Calculated properties

Within DFT-LDA, the (001) surface plane of rock-salt ScP (10.6 Å thick) is found to have a vacuum work function of 4.7 eV. Ti$_4$C$_3$N (Pm-3m) was studied in GFN1-xTB (tight binding), where its atomic volume equals 10 Å³/atom. Within r²SCAN, the (100) surface plane of SrAl$_4$ (I4/mmm) (13.2 Å thick) is found to have an average distance from each atom to its closest neighbor of 2.794 Å, a slab thickness between the outermost nuclei of 11.34 Å and a shortest interatomic distance d$_{min}$ of 2.613 Å. Within r²SCAN, AuInSn (R-3m) is found to have a ΔE$_f$ of -0.2 eV atom⁻¹. MgCd2Ag3 (P-3m1) was studied in PET-MAD-S 1.6 (machine-learned potential), where its atomic volume equals 18 Å³/atom. Within WC, the (11-20) surface plane of InGaPAs (R3m) (8.1 Å thick) is found to have a surface energy γ of 0.6 J/m². Within GGA-PBEsol, neutral O at an interstitial site in InAl$_2$P$_2$As (P3m1) (calculated in a cell of 24 atoms) is found to have a largest atomic shift in the host crystal of 0.397 Å. The (110) surface plane of B2 ScRu (Pm-3m) (18.2 Å thick) was studied in optB86b-vdW, where its vacuum work function equals 4.3 eV. MgSnSi2O6 (C2/c) was studied in MACE-MPA-0 (machine-learned potential), where its ΔE$_f$ equals -2.6 eV atom⁻¹. Within rSCAN, NaTaO$_3$ (R-3) (remark: doubtful) is found to have a hole eff. mass (directional harmonic avg.) of 2.330 m0. Pb substituting for K in KSbO3 (R-3) (1 in 8) was studied in GGA-PBE, where its computed largest eigenvalue gap in the neighborhood of the Fermi level equals 2.757 eV and its computed energy gap between occupied and unoccupied states equals 0.000 eV. Within r²SCAN, a neutral N vacancy in TiMoN (P3m1) (27-atom cell) is found to have an avg. 1NN radial relaxation around the defect (+ outward, − inward) of 0.068 Å and a largest atomic shift in the host crystal of 0.081 Å. The (010) surface plane of CrTiZrN$_3$ (Imm2) (6.6 Å thick) was studied in GGA-PBE, where its vacuum work function equals 3.0 eV. Within DFT-LDA, Mg$_3$ZnI$_8$ (P-3m1) is found to have a ΔE$_f$ of -1.5 eV atom⁻¹. Within HSE06@PBE, the (100) surface plane of cassiterite (SnO$_2$) (9.5 Å thick) is found to have a computed min. direct gap of 3.151 eV. In experiments on bulk SnO2 (P42/mnm), the band gap is 3.47 eV (298 K). orthorhombic PtSi (Pnma) was studied in r²SCAN, where its density of states within about 0.2 eV of the Fermi energy equals 0.213 states/eV per atom.